DFT results

Al6N5As [R3], Se substituting for As, 1 in 4
functional: r2SCAN
lattice parameter a: 5.635 Å
c: 15.77 Å
mean distance between the dopant and its 4 nearest neighbours: 2.345 Å
per-atom volume change ΔV/V_0: 0.477 %